First-principles data

Q: What does r2SCAN give for vacancy-mediated Y diffusion in orthorhombic molybdenum mononitride (MoN) in No. 62 (substituting for Mo, with an Mo vacancy partner, cell setting b < c < a) (remark: a structure wasn't relaxed in its final electronic state)?
A: The Bader charge of Y (at the transition state) is 1.87 e, the magnetic moment of Y (at the transition state) is 0.03 μB, the relaxation volume (at the transition state) is 6.8 Å³, the shortest Y-N distance (at the transition state) is 2.24 Å and the shortest Y-Mo distance (at the transition state) is 2.82 Å.

Task: estimate the RPBE on rescaled r2SCAN geometries result for an isolated 1.19 nm thick (101) slab of tetragonal molybdenum disilicide (MoSi₂) in No. 139 (12-atomic-layer slab, both surfaces Si-terminated, unrelaxed spacing of 0.99 Å to the subsurface Mo layer, ordered N adlayer (7.4 atoms/nm²) on the top surface, T = 300 K, transport along [010]) (remark: not checked against measurements; partly reconstructed from the ideal cut).
Answer: ballistic conductance per width (Fermi level shifted by -0.2 eV) 8.15 G₀/nm, ballistic conductance per width (Fermi level shifted by -0.1 eV) 6.39 G₀/nm, ballistic conductance per width (Fermi level shifted by +0.1 eV) 5.09 G₀/nm and ballistic conductance per width (Fermi level shifted by +0.2 eV) 4.12 G₀/nm

Q: What does PBEsol on HSE06 geometries give for the O-As pair (OAs–AsGa) in zinc-blende gallium arsenide (charge 0, spin 1/2, about C3v symmetry, nucleus: As with 4 Ga at 2.45 to 2.48 Å, 8.31 Å from the atom with the most spin, mean of 6 alike) (remark: this charge is never the stable one; the cell is far too small for this state; the isotropic part lacks core polarization; in a test radical the isotropic part was over 25% off the all-electron value)?
A: The isotropic ⁷⁵As hyperfine coupling a is 59.0 MHz and the axial ⁷⁵As hyperfine coupling b (A∥ = a + 2b) is 2.30 MHz.

Q: What does r2SCAN+rVV10//rev-vdW-DF2 give for SiH₃N(CH₃)₂_ad → N(CH₃)₂_ad + SiH₃_ad on Nb-precovered NbSi₂(101̄2) (Si-term., 16.9 Nb_ad/nm²) (slab area 1.53 × 10⁻¹⁴ cm² per cell) (remark: the same calculation in rev-vdW-DF2 missed its lab check on clean surfaces' barriers; the surface itself rearranges; the layer rearranges into a lower form than its reference; an adsorbed state may be short-lived; it may split as it lands; counts from the reactant's rearranged layer; the layer is metastable; only an estimate, as no saddle converged)?
A: The activation barrier from the adsorbed reactant is 0.16 eV.

Task: estimate the PBEsol on r2SCAN geometries result for Sb on W's site in amorphous W2C (mean over sites) (remark: not checked against measurements; a learned potential made the glass).
Answer: substitution energy (against bulk Sb and bulk W) 2.27 eV

Q: What does one-shot HSE06 on r2SCAN+rVV10 orbitals and geometries give for a free-standing (001) film of 6 cation layers cut from polar orthorhombic (Pca21) HfO2 (polar axis c, with 1 HF taken up on each face per 26 Å² cell, faces named by its polarization as cut) (remark: not checked against measurements; the film left that phase as it relaxed, and what it became depends on the search)?
A: The excess energy per surface area (mean of both faces, relative to the crystal and free HF at 0 K) is 0.010 J/m² and the energy relative to the bulk monoclinic (P21/c) phase and free HF at 0 K is 74.6 meV per cation.

Q: What does r2SCAN give for CdSe:Cl (wurtzite, P63mc) with Cl_Se on 6.25% of the Se sublattice, 1.1×10²¹ cm⁻³ (ordered neutral dopants, r2SCAN+rVV10 lattice parameters of the pristine host, spin-orbit coupling neglected) (remark: not checked against measurements)?
A: The Fermi level above the conduction band edge is 1.416 eV.

Task: estimate the r2SCAN result for an N vacancy near the interface of Si3N4 on the polar faces of GaN (6.0 Å into the GaN from interface 2, the N face, (000-1), of GaN against Si3N4) (remark: one site in one model; one charge is only metastable; the same calculation in HSE06 missed its lab check).
Answer: transition level above valence band of GaN (+1/0) 2.42 eV and transition level above valence band of GaN (0/-1) 2.60 eV

Task: estimate the harmonic transition-state theory on optB88-vdW//rev-vdW-DF2 result for the breakup of surface-bound Ir(CH₂CHCH₂)₃ into adsorbed Ir(CH₂CHCH₂)₂ and CH₂CHCH₂ fragments on the (211) face of iridium already carrying 7.7 NH per square nanometer (slab area 1.82 × 10⁻¹⁴ cm² per cell) (remark: the same calculation in rev-vdW-DF2 missed its lab check on clean surfaces' barriers; may be too fast, as any rise to the separated fragments isn't counted).
Answer: log10 of the forward rate constant in s⁻¹ (200 °C) 7.3, log10 of the forward rate constant in s⁻¹ (300 °C) 8.3, log10 of the forward rate constant in s⁻¹ (400 °C) 9.0 and log10 of the reaction probability per collision from the gas (300 °C, if the layer doesn't block it) 0.0

Q: What does HSE06 on r2SCAN geometries give for an O atom (bonded to 3 In and 1 Zn; 2.99 Å from the defect) at an O vacancy holding one H (charge -1; as H on metal; the missing O was bonded to 3 In; nearest metals In at 1.8 Å, In at 2.0 Å, In at 3.0 Å, In at 3.5 Å and Zn at 3.5 Å) in a-InZnO (In:Zn = 2:1) (remark: such values missed their lab check; a learned potential made the glass; it may ionize in a larger cell; metals trap two of the electrons, and in HSE06 such forms are almost never as stable as charge +1; includes a lasting rearrangement of the glass)?
A: The quadrupole coupling C_Q of ¹⁷O is 2.57 MHz.

Q: What does PBEsol on r2SCAN geometries give for vacancy-mediated Y diffusion in cubic trimolybdenum silicide (Mo₃Si) in No. 223 (occupying the Mo lattice site, associated with a missing Mo atom) (remark: not checked against measurements)?
A: The solute-vacancy binding energy (positive if they attract) is 1.69 eV.

Task: estimate the r2SCAN on HSE06 geometries result for the Si-Ca pair (SiAl–CaAl) in wurtzite aluminum nitride (charge +1, spin 1/2, about C1 symmetry, nucleus: N with 4 Al at 1.86 to 1.90 Å, 2.79 Å from the atom with the most spin) (remark: in a test radical the isotropic part was over 25% off the all-electron value).
Answer: isotropic ¹⁴N hyperfine coupling a 4.63 MHz and axial ¹⁴N hyperfine coupling b (A∥ = a + 2b) 3.47 MHz

Q: What does HSE06 give for the vacancy-Mg pair (VO–MgAl) in theta-aluminum oxide in No. 12 (charge 0, spin 1/2, on the O site with 3 Al at a mean 1.83 Å and the Al site with 6 O at a mean 1.93 Å, about C1 symmetry, nucleus: O with 4 Al at 1.78 to 1.99 Å, 1.78 Å from the atom with the most spin) (remark: this charge is never the stable one)?
A: The net p spin on the atom (in its PAW sphere) is 0.015 electrons.

Task: estimate the TASK on r2SCAN geometries result for C-doped AlAs (F-43m, 6.8×10²⁰ cm⁻³, 3.12% of As sites substituted) (non-SOC calculation, ordered array of neutral impurities, host at its undoped r2SCAN lattice constants) (remark: not checked against measurements).
Answer: Fermi level below the valence band edge (undoped host with as many holes in rigid bands) 0.145 eV and density of states at the Fermi level (undoped host with as many holes in rigid bands) 6.9e+21 per eV per cm³

Q: What does PBEsol give for Ti substituting for Al at the coincidence interface of NiAl(110) with Si-terminated 3C-SiC(111) (one solute atom per 1.16 nm², matched at 10:14 surface cells, rotated by 10.9°, SiC strained by 1.4% and -0.6%) (remark: the same calculation in r2SCAN missed its lab check; an idealized interface, with no sites tried inside the SiC; includes a transfer of charge that parted faces wouldn't have)?
A: The Rice-Wang change in the work of separation per solute atom (negative if embrittling) (solute on the SiC fracture surface) is 2.30 eV.

Q: What does RPBE//rev-vdW-DF2 give for the reaction Ru(hfac)2(CO)2* → Ru(CF3C(O)CC(CF3)O)(hfac)(CO)2* + H* on Ru(0001) precovered with 0.6 hfac per nm² (1.59 nm² cell, hfac: hexafluoroacetylacetonate)?
A: The energy of the transition state less that on the clean surface, both relative to the gas is 0.41 eV.